At the r2SCAN level, an O atom (bonded to 2 In, 1 Ga and 1 Zn; 3.26 Å from the defect) at an O vacancy (charge 0; the missing O was bonded to 1 Ga and 3 Zn; nearest metals Zn at 1.7 Å, Zn at 1.8 Å, Ga at 1.8 Å, Zn at 2.6 Å and In at 3.4 Å) in amorphous form of InGaZnO₄ (remark: not checked against measurements; a learned potential made the glass; with the core hole its sign may differ) shows an O 1s binding energy shift in the initial-state approximation, relative to the O mean in the pristine film of 0.22 eV and a ΔE_B(O 1s, initial state) with respect to the same site in the defect-free cell of -0.16 eV.